La2Ag4Zn3In [Amm2, #38] was studied in DFT (r2SCAN), where its DOS within ~0.4 eV of E_F equals 0.626 states/eV per atom, its arithmetic mean of the Voigt and Reuss shear moduli equals 9.74 GPa, its Hill-averaged Young's modulus equals 28.01 GPa, its maximum zone-centre phonon frequency ω_max of the modelled cell equals 220.8 cm^-1, its polycrystalline Poisson's ratio ν (Hill average) equals 0.437 and its longitudinal wave speed c_L in a polycrystal equals 3.358 km/s. Within DFT (LDA), Ti6Mn3TlIn2 [Cmmm, #65] is found to have a DOS within ~0.4 eV of E_F of 0.617 states/eV per atom. Within r2SCAN+rVV10, Ti10CdIn [C2/m, #12] is found to have a DOS within ~0.4 eV of E_F of 1.210 states/eV per atom. Within optPBE-vdW, SrCaPtAu [C2, #5] is found to have a DOS within ~0.4 eV of E_F of 0.389 states/eV per atom. Hf3NiIr2Cu3Al3 [Imm2] was studied in r2SCAN+rVV10, where its DOS within ~0.4 eV of E_F equals 0.472 states/eV per atom and its E_mix (ref. HfIrCuAl and HfNiCuAl, both F-43m) equals 2.611 meV atom⁻¹. Within HLE17, Mo2ZrCN2 [I4/mmm, #139] is found to have a DOS within ~0.4 eV of E_F of 0.588 states/eV per atom. Within rVV10+SOC, TiCo2Al2 [I4/mmm] is found to have a DOS within ~0.4 eV of E_F of 1.025 states/eV per atom, a maximum local spin moment of 1.323 μ_B and a maximum on-site orbital magnetic moment (absolute value) of 0.048 μ_B. Within hybrid DFT (HSE06), In4Pb3GeTe4 [Cm, #8] is found to have a DOS within ~0.4 eV of E_F of 0.068 states/eV per atom.